Calculated properties

Crystal	System	Functional	Remark	Transition-state energy above the molecule's lowest state beside the bond [eV]
a-Al2O3	reaction Al-O + HF → Al-F + H-O of one molecule with one Al-O bond, at the bond with the lowest transition state found	r²SCAN+rVV10	barely checked against measurements; a learned potential made the glass; probably about 0.2 eV too low, to judge by coupled cluster on molecules; the search is unsure in glasses with a metal; the molecule may have easier ways to react; includes the molecule's move from another atom, where it may react more easily	0.05